Computed values

We ran rev-vdW-DF2 on SiHCl$_{2}$ adsorbed on (111)-oriented NiSi with Ni/Si termination after predeposition of 2.6 Si atoms/nm² (1.16 nm² cell) and found that its shortest bond from adsorbate Si to surface Si is 2.35 Å, its longest Cl-Si bond length within the adsorbate is 2.07 Å and its Si-H bond length within the adsorbate is 1.49 Å.